Calculations on Co2Si (Pnma) with r2SCAN yield a ΔEf of -0.32 eV atom⁻¹. As measured, Co2Si (Pnma) has a formation enthalpy of -115 kJ/mol (298 K).
Calculations on TlFeO(CO3) (P21/c) with r²SCAN+U yield a ΔEf of -1.44 eV atom⁻¹.
With r2SCAN, we obtain for SrIr5Ge3 (P21/m) a ΔEf of -0.43 eV atom⁻¹.
Calculations on Ba2WS5 (Pnma) with r²SCAN+rVV10 yield a ΔEf of -1.56 eV atom⁻¹.
Calculations on Fe9(OH)27·5H2O (P1) with r²SCAN+U+rVV10 yield a ΔEf of -1.22 eV atom⁻¹.
With r2SCAN, we obtain for Hf4Fe7Co (P-62m) a ΔEf of -0.25 eV atom⁻¹.
With r²SCAN+rVV10, we obtain for Mg2Sc2O5 (Cmcm) a ΔEf of -3.45 eV atom⁻¹.
Calculations on BaCo4N2 (I41/amd) with r2SCAN yield a ΔEf of -0.02 eV atom⁻¹.